DFT results

Sc8SbAs3Te4 (space group R-3m); DFT-r2SCAN (remark: metallic, and in good metals electrons carry most of the heat); B/G 1.55; compressional wave velocity 5.10 km/s; vt 3.01 km/s; average acoustic velocity 3.33 km/s; Debye temp. 346 K; minimum lattice thermal conductivity 0.75 W/mK
Cs3AgSn2Cl9 (space group P-3m1); r2SCAN+rVV10; ωp 1.78 eV; Fermi velocity vF (rms) 3.92 ×10⁵ m/s; electrical resistivity times electron MFP 65.2 ×10⁻¹⁶ Ω m²; plasma frequency along the direction where it is lowest 1.54 eV; ħω_p (max) 2.18 eV; ρλ product along the best axis 47.0 ×10⁻¹⁶ Ω m²
BiCuO2 (space group P2_1/m, #11); r2SCAN+rVV10; effective mass of electrons in the layer plane 0.55 mₑ; n-type DOS effective mass 0.44 mₑ; effective density of states for electrons at room temperature 7.4e+18 cm^-3; energy separation between the two lowest conduction bands 1.49 eV; valence-band hole effective mass 1.7 mₑ; in-plane effective mass of holes 1.3 mₑ
YAgTe2 (space group Amm2); r2SCAN+rVV10; ΔEf -1.01 eV atom⁻¹
SnSb2F8 (space group C2/m, #12); DFT-HSE06; calculated smallest valence-to-conduction band separation at the same k-point 4.43 eV; calculated band-gap energy (incl. SOC) 4.38 eV; calculated lowest direct bandgap including spin-orbit interaction 4.38 eV
PtTi3N2 (space group P6_3/mmc, #194); DFT-r2SCAN; shear elastic modulus 115 GPa; Young's modulus 298 GPa; Poisson ratio 0.30; density 8.72 g/cm³; bulk modulus 245 GPa; Ranganathan–Ostoja-Starzewski anisotropy index 0.03
Er5Ni2Te2 (space group Cmcm, #63); DFT-r2SCAN; average QTAIM charge of Er 1.27 e; average QTAIM charge of Ni -1.67 e; average QTAIM charge of Te -1.51 e
LiZn4P3 (space group R-3m, #166); r2SCAN shifted to the HSE06 gap; ordinary refractive index at 589 nm 3.77; index of refraction for c-polarized light (589 nm) 3.78